Simulation summary

Within SevenNet-0 (machine-learned potential), the (010) surface plane of monoclinic ThZrTiO6 in Cm, No. 8 (5.8 Å film) is found to have a surface energy of 0.8 J/m².

The (100) surface plane of tetragonal Ag2Cu5 in I4/mmm, No. 139 (4.1 Å film) was studied in EAM (force field), where its surface energy equals 1.3 J/m².